Calculated properties

Task: estimate the harmonic transition-state theory on RPBE//rev-vdW-DF2 result for the fragmentation of adsorbed SiH<sub>3</sub>N(CH<sub>3</sub>)<sub>2</sub> into N(CH<sub>3</sub>)<sub>2</sub> and SiH<sub>3</sub> adspecies on Si-terminated NbSi<sub>2</sub>(10-12) (remark: the saddle has no imaginary mode on a rigid slab; it probably has a faster way to split).
Answer: log10 k<sub>fwd</sub> (s⁻¹) at 200 °C 9.8, log10 k<sub>fwd</sub> (s⁻¹) at 300 °C 10.3, log10 k<sub>fwd</sub> (s⁻¹) at 400 °C 10.7, log10(k<sub>rev</sub>/s⁻¹) at 300 °C, per site at unit coverages 8.0 and log₁₀ of the surface reaction probability per collision from the gas phase at 300 °C -4.2

Q: What does r2SCAN+rVV10 give for W:Hf<sub>0.5</sub>Zr<sub>0.5</sub>O<sub>2</sub>, monoclinic P21/c, with W on 6.25% and compensating vacancies on 3.12% of the cation sites (stress-free, one quasi-random Zr15Hf14W2O64 cell)?
A: The mean q<sub>B</sub>(W) is 3.13 e, the mean q<sub>B</sub>(Hf) is 2.72 e, the mean q<sub>B</sub>(Zr) is 2.68 e and the mean q<sub>B</sub>(O) is -1.32 e.